DFT results

- trigonal ordered Mg₀.₂₅Cd₀.₂₅Zn₀.₅O (P3m1), P3m1 configuration, 40% heteroatomic pairs: RPBE (remark: doubtful: it includes the strain energy of another functional's geometry) energy relative to the P3m1 ordering with 20% unlike pairs -4.144 meV atom⁻¹
- trigonal ordered HfS₀.₅Se₀.₅Te (P3m1), P3m1 configuration, 10% heteroatomic pairs: optB88-vdW (remark: doubtful: it includes the strain energy of another functional's geometry) energy relative to the P3m1 ordering with 20% unlike pairs 2.842 meV atom⁻¹
- trigonal SnSSe (P3m1), P3m1 configuration, 40% heteroatomic pairs: PBEsol+D3(BJ) (remark: doubtful: it includes the strain energy of another functional's geometry) energy relative to the P3m1 ordering with 20% unlike pairs 1.635 meV atom⁻¹
- trigonal ordered Mg₀.₅Cd₀.₂₅Zn₀.₂₅Te (P3m1), P3m1 configuration, 40% heteroatomic pairs: SevenNet-0 (machine-learned potential) energy relative to the P3m1 ordering with 20% unlike pairs -0.354 meV atom⁻¹